First-principles data

crystal, symmetry, case, method, remark, result
TlIn3SbBi3, "Amm2, orthorhombic", -, DFT-PBE, -, density of electronic states g(E) within roughly 0.2 eV on either side of the Fermi level 0.318 states/eV per atom
GaSbSeTe2, "R3m, rhombohedral", -, DFT (LDA), -, density of electronic states g(E) within roughly 0.2 eV on either side of the Fermi level 0.186 states/eV per atom; elastic stiffness constant C11 58.01 GPa; elastic stiffness constant C12 52.25 GPa; elastic stiffness constant C13 23.15 GPa; elastic stiffness constant C33 42.13 GPa; elastic stiffness constant C44 -4.08 GPa
intermetallic CoNiIn, "P3m1, trigonal", -, DFT-PBEsol, -, density of electronic states g(E) within roughly 0.2 eV on either side of the Fermi level 1.025 states/eV per atom; spin polarization ratio near the Fermi energy -46.66 %; maximum spin magnetic moment on a single atom 1.044 Bohr magnetons
HfZrCN, "P3m1, trigonal", +2.4% uniaxial strain along [1-100], DFT-r2SCAN, -, density of electronic states g(E) within roughly 0.2 eV on either side of the Fermi level 0.294 states/eV per atom; average vF 5.419 10⁵ m/s; strain energy 8.989 meV/atom; σ_uniaxial (tensile > 0) 9.755 GPa
HfPtS2Te2, -, "sheet, +1.5% uniaxial strain along a shortest lattice vector, other dimensions held", DFT-PBEsol, doubtful, density of electronic states g(E) within roughly 0.2 eV on either side of the Fermi level 0.297 states/eV per atom
intermetallic AgAu4Pd, "P-6m2, hexagonal", at 12 GPa, DFT-PBE, -, density of electronic states g(E) within roughly 0.2 eV on either side of the Fermi level 0.328 states/eV per atom
titanium tungsten vanadium silicide Ti2WVSi4, "Pmmm, orthorhombic", -, DFT (LDA), -, density of electronic states g(E) within roughly 0.2 eV on either side of the Fermi level 0.559 states/eV per atom
intermetallic LaAuCdCu, "F-43m, cubic", at 4 GPa, DFT-PBEsol, -, density of electronic states g(E) within roughly 0.2 eV on either side of the Fermi level 0.853 states/eV per atom; average vF 4.652 10⁵ m/s
intermetallic TaNb2, "Fmmm, orthorhombic", -0.8% biaxial strain in the (001) plane, DFT-PBE, -, density of electronic states g(E) within roughly 0.2 eV on either side of the Fermi level 1.452 states/eV per atom; average vF 4.626 10⁵ m/s; strain energy 1.548 meV/atom; avg. in-plane stress (+ = tension) -1.675 GPa
LaTiO2S, "P4/mmm, tetragonal", at 2 GPa, DFT (LDA), -, density of electronic states g(E) within roughly 0.2 eV on either side of the Fermi level 0.357 states/eV per atom
intermetallic Nb2W2Mo, "C2/m, monoclinic", -1% biaxial strain in the (001) plane, DFT-PBEsol, -, density of electronic states g(E) within roughly 0.2 eV on either side of the Fermi level 0.510 states/eV per atom; strain energy 3.464 meV/atom; avg. in-plane stress (+ = tension) -3.522 GPa
intermetallic SrHf7, "Pmm2, orthorhombic", +1.5% biaxial strain in the (001) plane, WC, -, density of electronic states g(E) within roughly 0.2 eV on either side of the Fermi level 0.874 states/eV per atom
hafnium titanium molybdenum silicide Hf2TiMoSi4, "Pmmm, orthorhombic", at 4 GPa, DFT-PBE, -, density of electronic states g(E) within roughly 0.2 eV on either side of the Fermi level 0.631 states/eV per atom
tantalum vanadium sulfide TaVS5, "Pm, monoclinic", at 2.5 GPa, DFT (LDA), -, density of electronic states g(E) within roughly 0.2 eV on either side of the Fermi level 0.457 states/eV per atom
intermetallic PtHgIn, "P3m1, trigonal", -3.6% biaxial strain in the (0001) plane, DFT-PBEsol, -, density of electronic states g(E) within roughly 0.2 eV on either side of the Fermi level 0.405 states/eV per atom; avg. in-plane stress (+ = tension) -2.921 GPa
hafnium zirconium nitride HfZr3N4, "Cmmm, orthorhombic", +3.38% shear strain between [100] and [001], DFT-r2SCAN, -, density of electronic states g(E) within roughly 0.2 eV on either side of the Fermi level 0.324 states/eV per atom; strain energy 9.741 meV/atom; τ_shear 7.711 GPa
intermetallic GaBi, "R-3m, rhombohedral", -, WC, -, density of electronic states g(E) within roughly 0.2 eV on either side of the Fermi level 0.574 states/eV per atom
zirconium titanium nitride ZrTiN2, "R-3m, rhombohedral", -, PW91, -, density of electronic states g(E) within roughly 0.2 eV on either side of the Fermi level 0.410 states/eV per atom; average vF 6.521 10⁵ m/s
intermetallic AgCuIn, "Imm2, orthorhombic", at 3 GPa, DFT-r2SCAN, -, density of electronic states g(E) within roughly 0.2 eV on either side of the Fermi level 0.223 states/eV per atom; average vF 12.83 10⁵ m/s
strontium hafnium ruthenium oxide Sr2HfRuO6, "C2/m, monoclinic", +1% biaxial strain in the (100) plane, DFT-PBEsol, -, density of electronic states g(E) within roughly 0.2 eV on either side of the Fermi level 0.272 states/eV per atom; spin polarization ratio near the Fermi energy -94.06 %; maximum spin magnetic moment on a single atom 1.384 Bohr magnetons; strain energy 3.008 meV/atom; avg. in-plane stress (+ = tension) 4.035 GPa
strontium nitride Sr2N, "R-3m, rhombohedral", +0.8% uniaxial strain along [0001], PW91, -, density of electronic states g(E) within roughly 0.2 eV on either side of the Fermi level 0.324 states/eV per atom; average vF 4.656 10⁵ m/s; strain energy 0.175 meV/atom; σ_uniaxial (tensile > 0) 0.324 GPa
platinum nickel germanide PtNi3Ge4, "Pm, monoclinic", -1% biaxial strain in the (100) plane, DFT-PBEsol, -, density of electronic states g(E) within roughly 0.2 eV on either side of the Fermi level 0.342 states/eV per atom
SnTe, R-3m, on the lattice of GeTe, LAK, doubtful, density of electronic states g(E) within roughly 0.2 eV on either side of the Fermi level 0.177 states/eV per atom
TaSi2C3, "P3m1, trigonal", +0.5% biaxial strain in the (0001) plane, DFT (LDA), -, density of electronic states g(E) within roughly 0.2 eV on either side of the Fermi level 0.406 states/eV per atom